compound  space group  system  functional  result
hexagonal ZrAuGa  P-6m2  -  the bands' velocities (r2SCAN, with PBEsol's spin-orbit correction)  unscreened plasma frequency ω_p from the r²SCAN functional 2.16 eV
orthorhombic Zr6ON2  Pnnm  -  r2SCAN  unscreened plasma frequency ω_p from the r²SCAN functional 2.25 eV; r2SCAN resistivity of a square wire of width 8 nm at 300 K 135.6 μΩ-cm; ρ_ph(77 K) from Ziman's formula with r2SCAN 15.98 μΩ-cm; electron momentum relaxation time at 300 K (Drude model) 6.84 fs; r2SCAN phonon-limited TCR at 300 K 0.399 % per K; r2SCAN electrical resistivity anisotropy ratio (max/min) 2.04
Sc4Ni2In5  P2/m  -  r2SCAN  unscreened plasma frequency ω_p from the r²SCAN functional 4.15 eV; r2SCAN resistivity of a square wire of width 8 nm at 300 K 22.4 μΩ-cm; ρ_ph(77 K) from Ziman's formula with r2SCAN 6.02 μΩ-cm; Drude mean free time of electrons at 300 K from the r2SCAN functional 8.9 fs; phonon-limited temperature coefficient of resistivity α (300 K) 0.352 % per K; r2SCAN electrical resistivity anisotropy ratio (max/min) 3.01
monoclinic Zr2Ta2C3  C2/m  -  r2SCAN  unscreened plasma frequency ω_p from the r²SCAN functional 4.05 eV; r2SCAN resistivity of a square wire of width 8 nm at 300 K 27.0 μΩ-cm; ρ_ph(77 K) from Ziman's formula with r2SCAN 2.02 μΩ-cm; Drude mean free time of electrons at 300 K from the r2SCAN functional 15.1 fs; r2SCAN phonon-limited TCR at 300 K 0.448 % per K; maximum-to-minimum directional resistivity ratio 2.23
hexagonal ZrAgZn  P63/mmc  -  r2SCAN  unscreened plasma frequency ω_p from the r²SCAN functional 4.68 eV; r2SCAN resistivity of a square wire of width 8 nm at 300 K 17.3 μΩ-cm; ρ_ph(77 K) from Ziman's formula with r2SCAN 6.01 μΩ-cm; electron momentum relaxation time at 300 K (Drude model) 6.78 fs; r2SCAN phonon-limited TCR at 300 K 0.351 % per K; r2SCAN electrical resistivity anisotropy ratio (max/min) 6.07
hexagonal Ti2Pd3Pt3  P63/mmc  -  r2SCAN  unscreened plasma frequency ω_p from the r²SCAN functional 2.58 eV; r2SCAN resistivity of a square wire of width 8 nm at 300 K 34.3 μΩ-cm; ρ_ph(77 K) from Ziman's formula with r2SCAN 3.69 μΩ-cm; Drude mean free time of electrons at 300 K from the r2SCAN functional 31.7 fs; phonon-limited temperature coefficient of resistivity α (300 K) 0.361 % per K; r2SCAN electrical resistivity anisotropy ratio (max/min) 1.67
Sr2CaSn2N2  P21/m  -  r2SCAN  unscreened plasma frequency ω_p from the r²SCAN functional 2.79 eV; r2SCAN resistivity of a square wire of width 8 nm at 300 K 17.4 μΩ-cm; ρ_ph(77 K) from Ziman's formula with r2SCAN 6.83 μΩ-cm; Drude mean free time of electrons at 300 K from the r2SCAN functional 16.8 fs; r2SCAN phonon-limited TCR at 300 K 0.368 % per K; maximum-to-minimum directional resistivity ratio 91.30
rhombohedral Ba12PtAu6  R-3  -  r2SCAN  unscreened plasma frequency ω_p from the r²SCAN functional 1.55 eV; r2SCAN resistivity of a square wire of width 8 nm at 300 K 186.4 μΩ-cm; ρ_ph(77 K) from Ziman's formula with r2SCAN 43.44 μΩ-cm; electron momentum relaxation time at 300 K (Drude model) 11.2 fs; r2SCAN phonon-limited TCR at 300 K 0.337 % per K; r2SCAN electrical resistivity anisotropy ratio (max/min) 1.52
KAuCd2  R3m  -  the bands' velocities (r2SCAN, with PBEsol's spin-orbit correction)  unscreened plasma frequency ω_p from the r²SCAN functional 5.17 eV
Zr6N  P-31m  -  r2SCAN  unscreened plasma frequency ω_p from the r²SCAN functional 2.47 eV; r2SCAN resistivity of a square wire of width 8 nm at 300 K 100.4 μΩ-cm; ρ_ph(77 K) from Ziman's formula with r2SCAN 13.98 μΩ-cm; electron momentum relaxation time at 300 K (Drude model) 8.91 fs; r2SCAN phonon-limited TCR at 300 K 0.364 % per K; r2SCAN electrical resistivity anisotropy ratio (max/min) 1.24
Hf4TiC5  R-3m  spin-orbit: if heavy  the bands' velocities (r2SCAN, with PBEsol's spin-orbit correction)  unscreened plasma frequency ω_p from the r²SCAN functional 3.43 eV
tetragonal Th2CuC2  I4/mmm  -  r2SCAN  unscreened plasma frequency ω_p from the r²SCAN functional 3.68 eV; r2SCAN resistivity of a square wire of width 8 nm at 300 K 56.1 μΩ-cm; ρ_ph(77 K) from Ziman's formula with r2SCAN 3.34 μΩ-cm; Drude mean free time of electrons at 300 K from the r2SCAN functional 11.1 fs; phonon-limited temperature coefficient of resistivity α (300 K) 0.427 % per K; r2SCAN electrical resistivity anisotropy ratio (max/min) 1.11